Simulation summary

HSE06 hybrid DFT run on triclinic C15H19CuN3O2 [P-1, triclinic] finished: calculated band-gap energy = 2.79 eV